Calculated properties

Task: estimate the DFT-PBEsol result for HgSb$_2$Se$_2$Cl$_2$ in C2/m, No. 12 ((001) biaxial strain, ε$_∥$ = +2.4%, ε$_⊥$ = 0).
Answer: lowest optical phonon at the zone centre (negative if imaginary) 14.59 cm⁻¹

Q: What does AM05 give for ordered Mg$_{0.25}$Cd$_{0.75}$ZnZr in I4mm, No. 107 (remark: doubtful: it includes the strain energy of another functional's geometry)?
A: The formation energy is -0.1 eV per atom.

Q: What does DFT-HSE06 give for intermetallic Co$_5$Al$_3$ in Im-3m, No. 229?
A: The formation energy is -0.5 eV per atom.

Q: What does LC-ωPBE give for ZnAlSbTe in R3m, No. 160?
A: The calculated band gap is 6.4 eV.

Task: estimate the DFT-HSE06 result for Ca2RhNiZn in Imm2 (at 6 GPa) (remark: without LO-TO splitting).
Answer: highest zone-center phonon frequency 241 cm⁻¹

Task: estimate the r2SCAN+SOC result for ordered CsK$_{0.5}$Rb$_{0.5}$AuP in Pm, No. 6.
Answer: volume 33 Å³ per atom

Task: estimate the DFT (LDA) result for intermetallic TaNb$_5$ in Cmmm, No. 65.
Answer: density of states within about 0.2 eV of the Fermi level 1.491 states/eV per atom

Q: What does DFT-PBEsol give for intermetallic MnRhPtGa in F-43m, No. 216?
A: The formation energy is -0.5 eV per atom.

Task: estimate the SevenNet-l3i5+D3(BJ) (machine-learned potential) result for K$_2$TaBiO$_6$ (potassium tantalum bismuth oxide) in Fm-3m, No. 225.
Answer: formation energy -2.0 eV per atom

Task: estimate the CHGNet 0.3.0 (machine-learned potential) result for antiperovskite Ca$_3$SnO in Pm-3m, No. 221 (biaxially strained by +1.5% in the (111) plane).
Answer: energy relative to the unstrained cell 2.722 meV/atom and mean in-plane stress, positive in tension 1.276 GPa

Task: estimate the HISS result for SrMgZn$_2$Si$_2$ (strontium magnesium zinc silicide) in C2/m, No. 12.
Answer: density of states within about 0.4 eV of the Fermi level 0.102 states/eV per atom

Q: What does DFT-HSE06 give for intermetallic BaPtZn in P6$_3$/mmc, No. 194 (uniaxial [11-20] strain of +2%)?
A: The lowest optical phonon at the zone centre (negative if imaginary) is 46.75 cm⁻¹.

Task: estimate the DFT-PBEsol result for ordered ZnZr$_{0.5}$Ti$_{0.5}$O$_3$ in R3, No. 146.
Answer: hole mass (harmonic mean over directions) 2.470 m_e, shear modulus (Hill average) 72.66 GPa, Young's modulus (Hill average) 193.7 GPa, elastic constant C11 314.4 GPa and elastic constant C12 166.2 GPa

Task: estimate the MACE-MPA-0 (machine-learned potential) result for intermetallic Zr$_2$NbRh in P4/mmm, No. 123.
Answer: formation energy -0.4 eV per atom

Q: What does r2SCAN+rVV10 give for VSi (vanadium silicide) in Pnma, No. 62 (remark: doubtful: it includes the strain energy of another functional's geometry)?
A: The formation energy is -0.4 eV per atom.

Q: What does DFT-r2SCAN give for Cd$_3$Al$_2$O$_6$ (cadmium aluminum oxide) in I4/mmm, No. 139 (under 6 GPa)?
A: The calculated band gap is 0.6 eV.

Q: What does DFT-HSE06 give for LiAgIn$_2$S$_4$ (lithium silver indium sulfide) in I-4, No. 82?
A: The lattice constant a is 5.819 Å, the lattice constant c is 11.26 Å, the density is 4.116 g/cm³, the mean distance to the nearest neighbour is 2.476 Å and the mean distance from S to its 4 nearest neighbours is 2.494 Å.

Q: What does DFT-r2SCAN give for Ba4AsBr5 in Immm?
A: The mean electron effective mass is 0.50 electron masses.

Q: What does DFT-PBEsol give for Ca$_2$MgNAs in P4/mmm, No. 123?
A: The bulk modulus is 72 GPa.

Q: What does DFT-PBEsol give for Pt$_3$IrSi$_2$ (platinum iridium silicide) in P-4m2, No. 115?
A: The resistivity times mean free path, ρλ (mean over directions) is 16.77 10⁻¹⁶ Ω m², the resistivity times mean free path, ρλ (in the basal plane) is 16.67 10⁻¹⁶ Ω m², the resistivity times mean free path, ρλ (along c) is 16.99 10⁻¹⁶ Ω m², the Poisson's ratio (Hill average) is 0.329, the longitudinal speed of sound in a polycrystal is 4.932 km/s and the transverse speed of sound in a polycrystal is 2.491 km/s.

Q: What does DFT-PBEsol give for BaIrRhB2 in I-4m2?
A: The elastic constant C33 is 129.8 GPa, the elastic constant C44 is 30.59 GPa, the Drude plasma energy (mean over directions) is 2.935 eV, the Drude plasma energy (in the basal plane) is 3.126 eV, the Drude plasma energy (along c) is 2.510 eV and the resistivity times mean free path, ρλ (mean over directions) is 29.11 10⁻¹⁶ Ω m².

Task: estimate the DFT-HSE06 result for Ti2Co3Al in R-3m.
Answer: elastic constant C33 357.6 GPa, elastic constant C44 60.79 GPa, Poisson's ratio (Hill average) 0.291, longitudinal speed of sound in a polycrystal 6.835 km/s, transverse speed of sound in a polycrystal 3.709 km/s and elastic Debye temperature 531.8 K

Q: What does DFT-PBEsol give for Ca$_2$AgCuS$_4$ (calcium silver copper sulfide) in C2/m, No. 12?
A: The volume is 20 Å³ per atom.

Q: What does DFT-r2SCAN give for AuFeO2 in R-3m?
A: The density is 9.536 g/cm³, the mean distance to the nearest neighbour is 2.042 Å, the lattice constant a is 3.048 Å, the lattice constant c is 18.49 Å and the mean distance from the Fe site to its 6 nearest neighbours is 2.038 Å.